Calculated properties

Crystal & Symmetry & Case & Method & Remark & Result \\
\hline
HfZrO4 & Pc & C on O's site next to F on O's site, polar orthorhombic phase, Hf and Zr in alternate (001) planes, charge -2, spin 1/2, on the O site with 1 Hf and 2 Zr at a mean 2.11 Å and the O site with 2 Hf and 2 Zr at a mean 2.19 Å, about C1 symmetry, nucleus: F with 2 Zr at 2.14 to 2.37 Å and 1 Hf at 2.27 Å, part of the defect, 2.14 Å from the atom with the most spin & HSE06 & - & net unpaired spin inside the atomic Voronoi polyhedron 0.018 electrons; local p-channel spin population (PAW-sphere projection) 0.001 electrons \\
In-Ga-Zn oxide (amorphous, 2:3:1 metal atomic ratio) & - & Ga atom (bonded to 5 O; 3.71 Å from the defect) at interstitial H (charge -1; as H on metal; nearest metals Ga at 1.6 Å, In at 1.9 Å, Ga at 2.9 Å, In at 3.3 Å and Ga at 3.4 Å) & LAK on r²SCAN geometries & such values missed their lab check; a learned potential made the glass; usually not the lowest form at this charge; includes a lasting rearrangement of the glass & C_Q (e²qQ/h) of ⁷¹Ga -10.7 MHz \\
Si(001)-(2×1) surface terminated with hydrogen except at the reaction site & - & band of the antisymmetric Si-C stretch of C bonded to four Si (mixed with the rock of SiH3 bonded to C; the lower in wavenumber of 2 such; 2 modes per cell) at the reacting site after the step Si2H6(g) → SiH3* + SiH3* (at the two atoms of one dimer (bare Si and bare C)), cell covering 2.4 square nanometres & r²SCAN+rVV10 & the product may have lower forms; less sure, as it couples to atoms that were held & mean harmonic wavenumber weighted by IR intensity 536 cm-1; vibrational wavenumber in the harmonic approximation with hydrogen exchanged for deuterium 440 cm-1 \\
N on O's site near the interface of amorphous SiO2 on amorphous InGaZnO4 & - & 3.0 Å into the amorphous InGaZnO4 from interface 1, at a site bonded to 1 Ga + 1 In + 2 Zn & r²SCAN & one site in one model; includes a wider rearrangement of the stack; not converged with the cell's size; its depth differs with its charge; the same calculation in HSE06 missed its lab check & defect effective U parameter centered on charge state +1 1.06 eV; defect effective U parameter centered on charge state 0 -0.37 eV \\
m-HfO2 & - & Zr-Sc pair (Zr_Hf–Sc_Hf), charge 0, spin 1/2, about C1 symmetry, nucleus: O with 2 Hf at 2.02 to 2.11 Å and 1 Sc at 2.06 Å, 2.77 Å from the atom with the most spin & HSE06 & - & ¹⁷O A-tensor eigenvalue of smallest magnitude -0.24 MHz; ¹⁷O A-tensor eigenvalue of intermediate magnitude -0.41 MHz; oxygen-17 hyperfine interaction tensor eigenvalue farthest from zero -18.4 MHz; core correction A_1c to the ¹⁷O Fermi-contact hyperfine coupling 4.94 MHz \\
In-Ga-Zn oxide (amorphous, 3:1:1 metal atomic ratio) & - & Ga atom (neighbours O at 1.86, 1.96, 1.97 and 2.31 Å; H at 1.55 Å; nearest metal Zn at 2.84 Å; 1.55 Å from the defect) at an O vacancy holding two H (charge 0; as two H on metals; the missing O was bonded to 1 In and 2 Ga; nearest metals Ga at 2.0 Å, Ga at 2.2 Å, In at 2.7 Å, In at 3.4 Å and In at 3.6 Å) & r²SCAN ΔSCF & not checked against measurements; a learned potential made the glass & Ga 2p chemical shift in binding energy, referenced to the average of all Ga sites in the defect-free film -0.09 eV \\
AlH(CH3)2* → AlH(CH3)* + CH3* on F-precovered, Al-terminated Al3Ti(110) (15.0 F/nm²) & - & 1.4 nm² of surface per periodic cell & harmonic transition-state theory on rev-vdW-DF2 & this method missed its lab check on clean surfaces' barriers; the surface itself rearranges; an adsorbed state may be short-lived; the layer has a lower arrangement that the search missed; the barrier may be too high, as the path starts above the reactants' lowest state; the saddle has no imaginary mode on a rigid slab; the layer rearranges into a higher form than its reference, and a lower one may exist; may include a further rebuilding of the surface; the saddle is mainly another motion than the bond's breaking & log10(k_f/s⁻¹) at 200 °C -4.7; log10(k_f/s⁻¹) at 300 °C -1.8; log10(k_f/s⁻¹) at 400 °C 0.3 \\
alpha-Al2O3 & R-3c & interstitial N, net spin 0 μB at charge +3 and 1 μB at charge +2 & HSE06 & the same atoms are lower as another defect; such energies were too low in their lab check & vertical transition energy for radiative electron capture, initial charge state +3 0.99 eV; E_opt (vertical), hole photoionization to the valence band from charge +3 7.13 eV \\
2H-WS2 & - & vacancy-N pair (V_S–N_S), 2H polytype, lattice parameters from experiment, C3v defect in the +1 charge state & RPBE & - & ⟨d(N–W)⟩ over 3 W neighbors of the defect N 1.952 Å \\
AlTi2C & P63/mmc, No. 194 & interstitial Ar (Ar_i) diffusion, the diffusing argon pushes a host aluminum atom off its site and takes its place along the way & RPBE on rescaled r²SCAN geometries & not checked against measurements; one hop wasn't confirmed by a DFT saddle, so a barrier may be higher; a lower path may have been missed & 3D migration energy barrier E_m without zero-point correction 5.62 eV; E_m for 3D diffusion (incl. r2SCAN ZPE) 5.62 eV \\
amorphous In-Ga-Zn oxide (In:Ga:Zn = 1:3:6) & - & Zn atom (bonded to 4 O; 2.72 Å from the defect) at an O vacancy (charge 0; the missing O was bonded to 1 Ga and 3 Zn; nearest metals Ga at 1.6 Å, Zn at 1.7 Å, Zn at 1.8 Å, Zn at 2.7 Å and Zn at 3.0 Å) & r²SCAN & such values missed their lab check; a learned potential made the glass & ⁶⁷Zn C_Q 27.3 MHz; EFG asymmetry parameter η 0.69 \\
bare (10-10) facet of hexagonal wurtzite ZnO & - & Si atom (in H4Si2; bonded to 2 H and Si, and to O of the surface; one of 2 alike) of reacted Si2H6 (split into H4Si2 (on O and Zn) and 2 × H (on Zn)), surface concentration Γ = 0.75 nm⁻² & PBEsol ΔSCF on r²SCAN+rVV10 geometries & its lab check passed, but had no case like this; other products may be lower & Si 2p3/2 binding energy (referenced to the vacuum level of the adsorbate-free surface, calibrated to one measured line) 106.36 eV \\
shorted capacitor of wurtzite Al0.67Sc0.33N (0001) on Pt(111) and under Nb-ended NbN(111) & - & 8 cation planes thick, ordered alloy with zigzag chains of the rarer cation, fcc Pt and rock-salt NbN strained to fit the film, abrupt single-domain model, polarized away from the top interface, at the interface that the polarization points away from & r²SCAN+rVV10 & not checked against measurements; the top electrode is strained by up to 5.0% & N_contacts/A for Sc(film)–Nb(electrode) 10.9 per nm²; shortest Sc(film)–Nb(electrode) distance 3.17 Å; average Sc(film)–Nb(electrode) contact distance 3.19 Å \\
AlN(0001), with three F for every four top Al atoms & - & C atom (bonded to 3 H and O) of intact adsorbed MeOH, coverage 1.00 per nm² & r²SCAN+rVV10 & the slab has an unscreened polarization field; a bond of the surface opens & smallest bond length d(C–H) 1.08 Å; C-H bond length (max) 1.09 Å; bonded C–O distance 1.46 Å; z coordinate relative to the highest non-hydrogen atom of the slab without adsorbate 1.4 Å \\
OH-terminated α-cristobalite SiO2(101) with 4.9 OH nm⁻² as single silanols & - & reaction O-WF5* + MeOH → O-WF4(OMe)* + HF (co-reactant's ligand exchange; following O-H* + WF6 → O-WF5* + HF; the grafted W is bonded to one O of the surface), calculated in a cell of 1.63 square nanometers & HSE06-D3(BJ)//r²SCAN+rVV10 with a ωB97M-V cluster correction & r2SCAN+rVV10 missed its lab check on barriers & barrier height ΔE‡ referenced to the adsorbed reactant state 1.11 eV; saddle-point energy relative to the reactant asymptote 0.28 eV; reverse barrier from the adsorbed products 0.89 eV \\
zincblende Zn0.67Mg0.33O with 12.5% Al and 6.25% charge-compensating vacancies on the cation sublattice & - & fully relaxed, single Zn23Mg16Al6O48 SQS & r²SCAN & not checked against measurements & energy difference from the wurtzite phase, E − E_wurtzite 46.9 meV per formula unit \\
gaseous Si(OMe)3(OEt) & - & name: ethoxytrimethoxysilane & G0W0@ωB97X-D3(BJ)//ωB97X-D3(BJ) & - & IE of occupied level 13, numbered from the top with degenerate levels merged 18.0 eV \\
atomic carbon incorporated interstitially just below the (10-11)-oriented Ru surface & - & 1.5 C nm⁻², minimum-energy site for 2.15 Å ≤ depth ≤ 4.3 Å & RPBE on rescaled rev-vdW-DF2 geometries & the same calculation in rev-vdW-DF2 missed its lab check on pure metals & absorption energy E_abs (C from gaseous CH4 minus 2 H2, negative values exothermic) 2.85 eV; energy relative to adsorbed C 1.99 eV \\
amorphous GeS2 & - & one H2O molecule, at one cell's bottleneck, in a ring of 9 Ge and 9 S atoms, centred 2.72 Å from the nearest atom of the undisturbed glass, closest contact H to S 2.31 Å & r²SCAN on r²SCAN+rVV10 geometries & not checked against measurements; a learned potential made the glass; a lower path may be missing & permeation barrier (highest point on the lowest-barrier path through the glass, relative to the free gas) -0.01 eV; diffusion barrier (highest point on the lowest-barrier path through the glass, relative to the lowest-energy site) 0.47 eV \\
gas-phase oxidative-addition pathway from Pt(CH3)2 + H2S to PtH(CH3)2(SH) & - & - & PW6B95-D3(BJ)//ωB97X-D3(BJ) & the same calculation in ωB97M-V missed its lab check on activation energies & activation enthalpy at 298 K relative to the separated reactants on the singlet surface -36.9 kJ mol⁻¹ \\
TaN & P-6m2 & interstitial Pt & r²SCAN & not checked against measurements; it pushes an atom of N off its site & solution energy of Pt relative to bulk Pt 12.12 eV \\
zinc-blende GaP & F-43m, No. 216 & substitutional Rh impurity at the Ga site, overall spin moment 1 μB when the defect charge is +1, 0 μB when it is 0 & HSE06 + one-dimensional multiphonon theory & the spin is unsure; a lower electronic state was found; the carrier changes its orbital on the way; from an extrapolated curve; such values missed their lab check badly, and real capture can be far faster & hole trapping cross-section at 300 K, direct multiphonon mechanism, trap charge 0 before capture 2.3e-15 cm²; hole trapping cross-section at 150 K, direct multiphonon mechanism, trap charge 0 before capture 9.5e-16 cm²; hole trapping cross-section at 450 K, direct multiphonon mechanism, trap charge 0 before capture 3.1e-15 cm²; C_p (300 K, direct multiphonon capture, defect charge q = 0 before capture) 3.3e-08 cm³/s; thermal activation energy of σ_p near 300 K, hole capture by the defect in charge state 0 0.03 eV \\
interstitial Cu near the a-Al2O3/a-InGaZnO4 interface & - & within amorphous InGaZnO4, 1.2 Å off interface 1, attached to 4 O in charge state q = +3, to 3 O in charge state q = +1 & HISS & one site in one model; shallow levels aren't counted & stable charge state at the VBM of amorphous InGaZnO4 3 e; thermodynamically stable charge state for E_F at the a-InGaZnO4 CBM 1 e \\
Si_3≡C• defect near the interface of SiO2 on the polar faces of 4H-SiC & - & 0.8 Å into the 4H-SiC from interface 2, the C face, (000-1), of 4H-SiC against SiO2, total charge 0, reaction: C-H + H2O → C-OH + H2 & HSE06 + transition-state theory with a kT/h prefactor & one path at one site in one model; a lower spin state wasn't relaxed; not checked against measurements & decadic logarithm of the forward rate constant in 1/s, corrected for zero-point energy, at 125 °C -66.9; decadic logarithm of the forward rate constant in 1/s, corrected for zero-point energy, at 400 °C -34.1; log10 k_r (s⁻¹, ZPE-corrected, T = 125 °C) -39.9; log10 k_r (s⁻¹, ZPE-corrected, T = 400 °C) -18.1 \\